Simulation summary

O at the Σ11 (113)[1-10] STGB in fcc Cu, interstitial, 3.14 solute atoms per nm²; r2SCAN meta-GGA; smallest distance between an oxygen atom and any copper atom 2.03 Å; net Bader charge of the O solute atom -1.15 e; Δδ_n (normal expansion, relative to clean GB) 0.14 Å